{"formula": "KSbH2", "sg": "C2", "xc": "r2SCAN+rVV10", "heat of formation [eV/atom]": -0.2}
{"formula": "Ca3Zn2As2H4", "sg": "I4/mmm", "xc": "DFT (r2SCAN)", "heat of formation [eV/atom]": -0.7}